## intermetallic Ti5TaRu6 (Immm, #71), neutral antisite tantalum on the ruthenium sublattice (next to 2 Ta and 6 Ti), 24-atom cell, from the pure elements
PET-OMAD-S (machine-learned potential) results
E_f: 1.74 eV

## Sn7Ge5Si4 (P1, #1), neutral antisite tin on the germanium sublattice (next to 1 Ge and 3 Sn), 32-atom cell, from the pure elements
SCAN+rVV10 results
remark: doubtful: it includes the strain energy of another functional's geometry
E_f: 0.12 eV

## Mo2SSe3 (Pmm2, #25), neutral vacancy on the molybdenum sublattice (site 4 of 4), 48-atom cell, from the pure elements
HSE results
remark: doubtful: it includes the strain energy of another functional's geometry
E_f: 6.52 eV

## magnesium manganese oxide MgMnO2 (P21/m, #11), neutral antisite manganese on the magnesium sublattice (site 2 of 2), 32-atom cell, from the pure elements
r²SCAN results
remark: doubtful: two programs disagree under PBEsol
E_f: 2.24 eV

## tantalum niobium carbide Ta3Nb2C5 (Immm, #71), neutral vacancy on the tantalum sublattice (site 1 of 2), 50-atom cell, from the pure elements
GGA-PBEsol results
E_f: 4.50 eV

## Sr2Pd4CuGe3 (P-4m2), neutral Pd vacancy (site 2 of 3), 30-atom cell, from the pure elements
GGA-PBEsol results
remark: doubtful: it relaxed to a cell whose proportions differ from the given one's by over 8%
E_f: 1.54 eV

## intermetallic NbW2Mo3 (Cmmm, #65), neutral vacancy on the tungsten sublattice, 36-atom cell, from the pure elements
GGA-PBEsol results
E_f: 3.86 eV

## Zr4CO (Pnc2), neutral O interstitial, 24-atom cell, from the pure elements
DFT-LDA results
remark: doubtful: it includes the strain energy of another functional's geometry
E_f: -6.05 eV